| formula | system | method | remark | result |
|---|---|---|---|---|
| amorphous HfO2 surface at a coverage of 6.7 OH per nm² | surface Hf atom (bonded to 6 O, and to F of the adsorbate; 3.0 Å below the adsorbate-free surface's top heavy atom) beside reacted HF (split into F (on Hf) and H (on O)), adsorbate coverage of 0.84 per nm² | HSE06 ΔSCF on r2SCAN+rVV10 geometries | its lab check passed, but had no case like this; one small patch, and a learned potential made the glass; other products may be lower; less sure for a transition metal in a compound | core-level Hf 4f7/2 binding-energy shift (relative to the substrate's own line) 0.64 eV |
| low-cristobalite SiO2 (101) facet terminated by single silanols at 4.9/nm² | Hf atom (in C3H7Cl2HfO; bonded to O and 2 Cl, and to 2 O of the surface) of the adsorbed product of the step O-HfCl3* + iPrOH → O-HfCl2(OiPr)* + HCl (earlier: HfCl4 binds at O-H and loses Cl as HCl), adsorbate coverage of 0.61 per nm² | HSE06 ΔSCF on r2SCAN+rVV10 geometries | not checked against measurements; the product may have lower forms; less sure for a transition metal in a compound | core-level Hf 4f7/2 binding-energy shift (relative to Hf bonded to 4 Cl in gaseous HfCl4) -1.56 eV |